DFT results

rev-vdW-DF2 gives MoF adsorbed on Mo(110) precovered with 7.1 N per nm² (1.12 nm² cell) a nearest-neighbour distance from adsorbate Mo to surface Mo of 2.69 angstrom and an intra-adsorbate Mo–F bond length of 1.87 angstrom.